* NaGeP [P6₃mc]: PBEsol calculated band gap 0.55 eV
* FeMnS₂ [P4̄m2]: HSE06+D3(BJ) magnetization M 1.75 μB/atom
* Zn₇Ti₂Sc₄ [R3m]: HSE06 (remark: doubtful: it includes the strain energy of another functional's geometry) heat of formation -0.20 eV atom⁻¹
* Zn₂Cd₃SeTe₂S₂ [Pm]: PBEsol heat of formation -0.49 eV atom⁻¹
* Mo₃TaC₂N₂ [P6̄m2]: PET-OMAD-S (machine-learned potential) C44 222.2 GPa, isotropic Poisson ratio (VRH) 0.235, longitudinal wave speed c_L in a polycrystal 7.627 km/s, shear sound speed (polycrystalline) 4.488 km/s, θ_D from the mean sound velocity 682.0 K
* Ti3Te [Pm-3n]: r2SCAN heat of formation -0.39 eV atom⁻¹
* CrMo2C2 [C2/m]: r2SCAN compression modulus 258 GPa
* FeLaCN(100) [P4/nmm], 5.4 Å thick layer: HSE06 WF 2.75 eV
* W3MoC4 [P-6m2], (11-20) surface, 4.3 Å film: r²SCAN+SOC WF 4.50 eV
* Sn₅CdSe₆(010) [C2/m], 12.5 Å thick layer: PBEsol ionization energy 4.56 eV
* GaCoCuO₄ [Imma], substitutional Ge impurity at the Co site, site fraction 1/4: PBEsol (remark: not the ground state) D(E) averaged from about 0.4 eV below to about 0.4 eV above E_F 0.487 states/eV per atom, spin polarisation in the vicinity of the Fermi level -25.94 %, net spin magnetic moment per cell 10.96 μ_B, largest on-site spin moment 2.623 μ_B
* IrFe₂(100) [C2/m], 12.5 Å thick layer: HISS WF 4.16 eV
* NiIn3 [P42/mnm]: LDA (remark: doubtful: it includes the strain energy of another functional's geometry) heat of formation -0.02 eV atom⁻¹
* SnMoTi [I4/mmm]: HSE06 (remark: doubtful: it includes the strain energy of another functional's geometry) heat of formation -0.15 eV atom⁻¹
* Ag3Te [I4/mmm], (100) surface, 10.7 Å film: r²SCAN+D4+SOC (remark: doubtful: it includes the strain energy of another functional's geometry) surface formation energy 0.67 J m⁻²
* Pd₄SrSi₂ [P4₂/mnm], neutral B interstitial, 28-atom cell, μ_i = μ_i(pure element): MACE-MPA-0 (machine-learned potential) formation energy E_f 0.91 eV